Computed values

DFT-r2SCAN run on TiRh3Zn2 (space group P4/mmm) finished: permittivity at 633 nm (ε1) = 3.2, permittivity at 633 nm (ε2) = 19
DFT-r2SCAN run on intermetallic BaMg3Pd (space group Pm-3m) finished: permittivity at 633 nm (ε1) = 3.0, permittivity at 633 nm (ε2) = 13
DFT-r2SCAN run on intermetallic ScNiZn3 (space group Pm-3m) finished: permittivity at 633 nm (ε1) = -11, permittivity at 633 nm (ε2) = 14
DFT-r2SCAN run on zirconium titanium tantalum nitride ZrTi2TaN4 (space group P2/m) finished: permittivity at 633 nm (ε1) = -15, permittivity at 633 nm (ε2) = 3.4
DFT-r2SCAN run on intermetallic Mg3ZnBi (space group P21/m) finished: permittivity at 633 nm (ε1) = -2.7, permittivity at 633 nm (ε2) = 30
DFT-r2SCAN run on intermetallic Ca6AgIn2 (space group P42/mnm) finished: permittivity at 633 nm (ε1) = -12, permittivity at 633 nm (ε2) = 13
DFT-r2SCAN run on YSc2Pd9 (space group P4/mmm) finished: permittivity at 633 nm (ε1) = 23, permittivity at 633 nm (ε2) = 19
r2SCAN+rVV10 run on intermetallic Au3In2Bi2 (space group C2/m) finished: permittivity at 633 nm (ε1) = -20, permittivity at 633 nm (ε2) = 22
r2SCAN+rVV10 run on intermetallic CaMgBi2 (space group P4/nmm) finished: permittivity at 633 nm (ε1) = 11, permittivity at 633 nm (ε2) = 6.6
DFT-r2SCAN run on Cu3Al (space group P4/mmm) finished: permittivity at 633 nm (ε1) = -8.9, permittivity at 633 nm (ε2) = 1.8
DFT-r2SCAN run on AlB2-type zirconium diboride finished: permittivity at 633 nm (ε1) = 3.1, permittivity at 633 nm (ε2) = 22
DFT-r2SCAN run on yttrium molybdenum boride YMoB3 (space group P21/m) finished: permittivity at 633 nm (ε1) = 3.5, permittivity at 633 nm (ε2) = 18
DFT-r2SCAN run on magnesium ruthenium phosphide Mg4Ru5P2 (space group Pbam) finished: permittivity at 633 nm (ε1) = 2.9, permittivity at 633 nm (ε2) = 15
DFT-r2SCAN run on intermetallic SrNi2Sn2 (space group C2/m) finished: permittivity at 633 nm (ε1) = -4.9, permittivity at 633 nm (ε2) = 12
DFT-r2SCAN run on thorium indium hydride ThInH (space group Cmcm) finished: permittivity at 633 nm (ε1) = -0.17, permittivity at 633 nm (ε2) = 20
DFT-r2SCAN run on lanthanum rhodium tin germanide La3RhSn3Ge2 (space group P-62m) finished: permittivity at 633 nm (ε1) = 4.2, permittivity at 633 nm (ε2) = 18